{"compound": "La2 P2 Te1 Zn1", "space_group": "P-6m2", "method": "optB88-vdW", "formation energy [eV/atom]": -1.0}
{"compound": "C3 Ge3 Pb2 Si4", "space_group": "P3m1", "method": "PET-OMat-S (machine-learned potential)", "remark": "doubtful: it includes the strain energy of another functional's geometry", "formation energy [eV/atom]": 0.5}
{"compound": "ordered MoS1.5Se0.5", "space_group": "P3m1", "method": "optB88-vdW", "formation energy [eV/atom]": -1.0}
{"compound": "Al2 Ir1 Rh1", "space_group": "P4/mmm", "method": "PET-OMat-S (machine-learned potential)", "formation energy [eV/atom]": -1.0}
{"compound": "FePtGeSi", "space_group": "P21", "method": "WC", "remark": "doubtful: it includes the strain energy of another functional's geometry", "formation energy [eV/atom]": -0.3}
{"compound": "Cu2 Ni1 Pt1", "space_group": "C2/m", "method": "PBE", "remark": "doubtful: it includes the strain energy of another functional's geometry", "formation energy [eV/atom]": -0.1}
{"compound": "Mo1 O9 Re1 W1", "space_group": "P3m1", "method": "LDA", "formation energy [eV/atom]": -2.3}
{"compound": "silica", "space_group": "P6222", "method": "RPBE", "formation energy [eV/atom]": -2.5, "observed": "SiO2 (low quartz (α-quartz), P3121): formation enthalpy = -910.9 kJ/mol (298 K)"}